First-principles data

Calculations on a substitutional nitrogen impurity paired with a substitutional carbon impurity in diamond cubic Si (Fd-3m, No. 227) (charge -1, C3v symmetry, local vibrational mode: the 2nd highest of 2, 2-fold degenerate) with r²SCAN yield a KE(defect N)/KE(mode) of 0.79, a kinetic energy fraction of the mode localised on the largest contributor of the 3 Si neighbours at 1.83 Å from the defect N of 0.07, a 2nd largest fractional contribution to the mode kinetic energy among the 3 Si neighbours 1.83 Å away from the N of the defect of 0.07 and a 3rd largest fractional contribution to the mode kinetic energy among the 3 Si neighbors 1.83 Å away from the N of the defect of 0.07.
Calculations on one Mn atom on free-standing monolayer h-BN with a single B vacancy, at 6% biaxial tension with r2SCAN+rVV10 (remark: this method missed its lab check) yield a binding energy at the global-minimum site with respect to the free atom, positive if bound of 8.59 eV, a ΔETS for atom permeation, referenced to the gas-phase atom of -8.58 eV, a relative energy of the deepest site (zero: Mn atom in its bulk) of -5.13 eV and an energy of the penetration transition state referenced to bulk Mn of -5.12 eV.
With GGA-PBEsol, we obtain for polar orthorhombic HfO2 containing Zr on 50% of the cation sites in a planar arrangement, adjacent cation planes normal to the a axis being filled in turn (stress-free, Hf16Zr16O64 cell) (remark: not checked against measurements) a direction-averaged optical permittivity of 5.33.
With rev-vdW-DF2, we obtain for H incorporated interstitially just under the mixed Al–Ir termination of IrAl(110) (2.0 H atoms/nm², most stable site up to 2.15 Å deep) a frequency ν of the softest of the three localized H modes with the host held fixed of 861 cm-1, a frequency ν of the second stiffest of the three localized H modes with the host held fixed of 988 cm-1 and a wavenumber ν̃ of the highest of three localised hydrogen vibrations in a static lattice of 1274 cm-1.
Calculations on Cu on Ru's site in RuSi (Pm-3m) with RPBE (remark: not checked against measurements) yield an E_f − E_f,min for Cu sites, Ru-rich limit bounded by zero native defect formation energy of 1.47 eV, an E_f − E_f,min for Cu sites, Si-rich limit bounded by zero native defect formation energy of 0.00 eV and a ΔEf relative to the most stable Cu site (midpoint chemical potentials) of 0.23 eV.
Calculations on the gas-phase reaction GaCl2(Me-amd) → GaCl(Me-amd) + Cl (Me-amd: N,N'-dimethylacetamidinato) with ωB97M-V//PBE0-D3(BJ) (remark: not checked against measurements) yield a bond-breaking enthalpy at 298 K of 439.4 kJ/mol, a Gibbs energy change on reaction at 298 K and 1 bar of 399 kJ/mol, a Gibbs energy change on reaction at 500 K and 1 bar of 371 kJ/mol and a Gibbs energy change on reaction at 700 K and 1 bar of 343 kJ/mol.
With r2SCAN on r2SCAN+rVV10 geometries, we obtain for an As atom (bonded to 3 H, and to Al of the surface) of intact adsorbed AsH3 on clean (0001) face of Al2O3 in the alpha phase (coverage 0.73 per nm²) a ground-state q_Bader(As) of 0.62 e, a Bader charge on As in the core-hole state, including the charge of the hole of 0.46 e and a ΔN_Bader of the adsorbate (core-hole state minus ground state, overestimates charge transfer) of 0.17.
With RPBE//r2SCAN+rVV10, we obtain for the reaction RuCp2 → C10H9Ru* + H* (dissociative adsorption) on Ir(111), with a quarter layer of O in fcc hollows (2×2) (1.02 nm² cell) (remark: not checked against measurements) a reaction energy with the separated reactants as the zero of energy, to the product of 0.68 eV and a best-site reaction energy, separated reactants to product (best of the sites found) of 0.53 eV.
With HSE06 ΔSCF on r2SCAN geometries, we obtain for the germanium vacancy in alpha-quartz GeO2 (P3121, No. 152) (charge 0, atom: O with 2 O at 1.42 to 1.48 Å, part of the defect) (remark: such values missed their lab check) an O 1s core-level shift relative to the perfect crystal of 3.34 eV.
With PBE0-D3(BJ)//ωB97X-D3(BJ), we obtain for the gas-phase dissociative electron attachment e⁻ + InCl2(dmp) → InCl(dmp)⁻ + Cl (dmp: 3-dimethylaminopropyl) (remark: not checked against measurements) a thermochemical threshold at 0 K of 2.59 eV.
With HSE, we obtain for wurtzite-phase ZnO with an uncompensated oxygen vacancy concentration of 6.25% of O sites (stress-free, Zn48O45 cell) (remark: not checked against measurements) a static dielectric constant perpendicular to c at fixed strain of 9.32 and a low-frequency dielectric constant for E ∥ c, clamped cell of 10.21.
With ωB97X-D3(BJ), we obtain for gaseous WH(NH2)Cp2 a permanent dipole moment of 1.64 D.